Calculated properties

orthorhombic Ag2Cu2O3 (space group Fddd), As at the O position (As(O)) (next to 4 Cu), 1 out of 12 / SevenNet-l3i5 (machine-learned potential) / substitutional energy 2.5 eV
δ-MoN (space group P63mc), La substituting for Mo (site 1 of 2), 1 in 16 / rev-vdW-DF2 (remark: doubtful: it includes the strain energy of another functional's geometry) / substitutional energy 2.5 eV
LaPdSi (space group P63/mmc), Sn substituting for Si, 1 in 8 / r²SCAN / substitutional energy 0.3 eV
Mg2ScCu (space group C2/m), Li substituting for Mg (12-fold site), 1 in 16 / r²SCAN / substitutional energy 0.3 eV